First-principles data

We ran rev-vdW-DF2 on Ru(PF3)2* on mixed Ru/Si-terminated RuSi(110) (CsCl structure) and found that its closest Ru(ads)–Si(surf) contact is 2.31 Å, its minimum Ru-Ru bond length between adsorbate and surface is 2.79 Å, its intramolecular Ru–P bond length of the adsorbed species is 2.23 Å and its length of the longest F-P bond within the adsorbed species is 1.59 Å.